crystal & system & functional & remark & result \\
\hline
antipolar orthorhombic (Pbca) HfO2 with Si on 6.25% of the cation sites, with the dopants filling adjacent cation planes in turn, normal to the polar phase's c axis & Hf$_{30}$Si$_2$O$_{64}$ supercell, cell shape and volume relaxed to zero stress & r²SCAN+rVV10 & - & volume/cation 32.89 Å3 \\
HfO$_2$ in the tetragonal P42/nmc phase & in-plane lattice fixed to the polar phase's (101) plane at -1% biaxial strain, most stable orientation of this phase & r²SCAN+rVV10 & - & volume/cation 32.61 Å3; average in-plane stress (positive = tensile, negative = compressive) -4.3 GPa \\
wurtzite Ga$_{0.75}$Sc$_{0.25}$N containing 12.5 at.% lanthanum relative to total cations & stress-free, one Ga$_{30}$Sc$_{12}$La$_6$N$_{48}$ SQS, most favourable unconstrained ferroelectric reversal path identified in a cell of 48 f.u. & r²SCAN+rVV10 & - & cell volume per cation at the saddle point 26.70 Å3; c/a (TS) 1.594; computed bandgap (at the transition state) 2.13 eV \\
boron-doped Al$_{0.67}$Sc$_{0.33}$N, rocksalt phase, doping level 16.7% of cation sites & no applied stress, one SQS realization with cell contents Al$_{24}$Sc$_{16}$B$_8$N$_{48}$ & r²SCAN+rVV10 & - & volume/cation 19.17 Å3 \\
wurtzite ZnO with Ti on 2.08% of the cation sites and compensating vacancies on 2.08% of the cation sites & stress-free, one quasi-random Zn46TiO48 cell & r²SCAN+rVV10 & - & volume/cation 23.45 Å3; c/a lattice parameter ratio 1.609; ⟨u⟩ 0.3802 \\
layered hexagonal (held flat) GaN with Dy on 16.7% of the cation sites & stress-free, one quasi-random Ga40Dy8N48 cell & r²SCAN+rVV10 & - & volume/cation 24.08 Å3; c/a lattice parameter ratio 1.391 \\
Hf$_{0.5}$Zr$_{0.5}$O$_2$:Sb (Pca2₁, 12.5% cation-site substitution, 3.12% of O sites vacant for charge balance) & unstressed, one Hf$_{14}$Zr$_{14}$Sb$_4$O$_{62}$ SQS, uniform polarization inversion, polar → tetragonal → reversed polar & r²SCAN+rVV10 & - & cell volume per cation at the saddle point 34.26 Å3; computed bandgap (at the transition state) 2.64 eV \\
ZrO$_2$:Sc (Pca2₁, 6.25% cation-site substitution, 1.56% of O sites vacant for charge balance) & (111) thin film, in-plane biaxial strain 0%, one Zr$_{30}$Sc$_2$O$_{63}$ quasirandom supercell, homogeneous ferroelectric switching with the path passing through the tetragonal polymorph & r²SCAN+rVV10 & - & cell volume per cation at the saddle point 33.87 Å3; computed bandgap (at the transition state) 4.23 eV \\
wurtzite AlN with Mg on 25% of the cation sites and Zr on 25% of the cation sites, with the dopants filling whole columns along c & stress-free, Al24Mg12Zr12N48 cell & r²SCAN+rVV10 & - & volume/cation 23.94 Å3; c/a lattice parameter ratio 1.497; ⟨u⟩ 0.4058 \\
polar orthorhombic (Pca21) ZrO2 with Dy on 18.8% of the cation sites and compensating vacancies on 4.69% of the O sites & stress-free, one quasi-random Zr26Dy6O61 cell & r²SCAN+rVV10 & the polar phase is strongly distorted; a more distorted form of the stress-free polar phase is lower & volume/cation 34.78 Å3; average anion off-centring along the polar direction, relative to the fluorite sites 0.182 Å \\
Ti-alloyed polar Pca2₁ ZrO$_2$ with Ti on 6.25% of cation sites & (001)-oriented film at 0% biaxial strain, single Zr$_{30}$Ti$_2$O$_{64}$ special quasirandom structure, lowest unconstrained polarization-switching path found for 32 formula units & r²SCAN+rVV10 & - & cell volume per cation at the saddle point 33.76 Å3; computed bandgap (at the transition state) 3.71 eV \\
Ti-alloyed polar Pca2₁ Hf$_{0.5}$Zr$_{0.5}$O$_2$ with Ti on 18.8% of cation sites & stress-free, one Hf$_{13}$Zr$_{13}$Ti$_6$O$_{64}$ SQS, most favourable unconstrained ferroelectric reversal path identified in a cell of 32 f.u. & r²SCAN+rVV10 & - & cell volume per cation at the saddle point 33.16 Å3; computed bandgap (at the transition state) 3.43 eV \\
ferroelectric orthorhombic (Pca2_1) HfO$_2$ with 3.12% uncompensated oxygen vacancies (per O site) & (111) film at -2% biaxial strain, Hf32O62 cell, lowest unconstrained path found for polarization reversal in 32 formula units & r²SCAN+rVV10 & - & cell volume per cation at the saddle point 32.38 Å3; computed bandgap (at the transition state) 1.72 eV \\
wurtzite GaN containing 8.33 at.% lutetium relative to total cations & (0001) epitaxial film, -3% biaxial strain, alloy modeled by one Ga$_{44}$Lu$_4$N$_{48}$ SQS & r²SCAN+rVV10 & - & volume/cation 22.42 Å3; c/a lattice parameter ratio 1.698; ⟨u⟩ 0.3696; average in-plane stress (positive = tensile, negative = compressive) -13.1 GPa \\
Hf$_{0.5}$Zr$_{0.5}$O$_2$:Dy (Pca2₁, 6.25% cation-site substitution, 1.56% of O sites vacant for charge balance) & no applied stress, one SQS realization with cell contents Hf$_{15}$Zr$_{15}$Dy$_2$O$_{63}$ & r²SCAN+rVV10 & - & volume/cation 33.88 Å3; average anion off-centring along the polar direction, relative to the fluorite sites 0.273 Å \\
Hf$_{0.5}$Zr$_{0.5}$O$_2$:La (Pca2₁, 6.25% cation-site substitution, 1.56% of O sites vacant for charge balance) & (111)-oriented film at +1% biaxial strain, single Hf$_{15}$Zr$_{15}$La$_2$O$_{63}$ special quasirandom structure, lowest unconstrained polarization-switching path found for 32 formula units & r²SCAN+rVV10 & - & cell volume per cation at the saddle point 34.40 Å3; computed bandgap (at the transition state) 4.18 eV \\